Calculated properties

According to PBEsol+DMFT, InCu<sub>4</sub>Mn (F-43m, #216) (+3% [110] uniaxial strain, lateral dimensions fixed) has a maximum dynamically screened moment of a d shell in the paramagnetic state of 3.769 Bohr magnetons and a largest instantaneous d-shell moment m<sub>inst</sub> of 3.861 Bohr magnetons.